Simulation summary

Task: estimate the r2SCAN result for Cd at the As position in niobium arsenide (I41md) (1 in 18).
Answer: substitutional energy 3.90 eV

Task: estimate the HSE06 result for the (101) surface of Tl2MnCl2Br4 (I4/mmm) (5.7 Å film).
Answer: E_vac − E_CBM 5.89 eV

Task: estimate the PBEsol result for an AsSc2(001) slab (P4/nmm) (14.8 Å film).
Answer: surface formation energy 1.18 J m⁻²

Task: estimate the PBEsol result for a neutral Be interstitial in BeZn5S3Se3 (Cm) (36-atom cell) (remark: doubtful: it relaxed to a cell whose proportions differ from the given one's by over 8%).
Answer: computed largest eigenvalue gap in the neighborhood of the Fermi level 1.161 eV and computed energy separation between the highest filled and lowest empty states 1.161 eV

Q: What does r2SCAN give for Ag2AlGaTe4 (Pc)?
A: The mean nearest-neighbour (NN) distance of aluminum for a coordination number of 4 is 2.665 Å and the mean nearest-neighbour (NN) distance of gallium for a coordination number of 4 is 2.685 Å.

Task: estimate the PBEsol result for BaNiP3Pt (P21/c).
Answer: mean nearest-neighbour (NN) distance of platinum for a coordination number of 4 2.310 Å and mean nearest-neighbour (NN) distance of nickel for a coordination number of 4 2.232 Å

Task: estimate the WC result for a Mo4V(100) slab (C2/m) (6.3 Å film).
Answer: density of electronic states g(E) within roughly 0.2 eV on either side of the Fermi level 0.933 states/eV per atom

Task: estimate the r2SCAN result for Sr2Pb2Sb2O (I4mm).
Answer: hole eff. mass (directional harmonic avg.) 0.139 m_0

Q: What does HSE06 give for Y3ZrRh4 (P4/mmm)?
A: The density of electronic states g(E) within roughly 0.4 eV on either side of the Fermi level is 0.434 states/eV per atom.

Q: What does rMS-RPBEl give for a (0001)-oriented film of Au2Mg4Pd (about 15 Å thick (on the ordered crystal's own axes))?
A: The work function Φ is 3.32 eV.

Q: What does r2SCAN+D3(BJ)-ATM+SOC give for Sn at the Ga position in Au2CuGaSc4 (R-3m) (1 in 4)?
A: The density of electronic states g(E) within roughly 0.4 eV on either side of the Fermi level is 0.681 states/eV per atom.

Task: estimate the r2SCAN result for Cd substituting for Fe in Sr2FeNbO6 (Fm-3m) (1 in 4) (remark: doubtful).
Answer: substitutional energy 3.59 eV